Computed values

At the HISS level, Nb$_4$BC$_7$ (space group P$\bar{6}$m2) (remark: doubtful: the cell and its end members may not have kept one structure) shows an energy of mixing from NbB2 and NbC2 in the P63/mmc structure of -80.62 meV/atom.